DFT results

compound	space group	system	theory	remark	ΔEf [eV per atom]
Zr2AlLiO6	Pmm2	-	LAK	doubtful: it includes the strain energy of another functional's geometry	-3.12
InSb3Te6	-	ultrathin sheet	PBEsol+D3(BJ)	doubtful: it includes the strain energy of another functional's geometry	0.01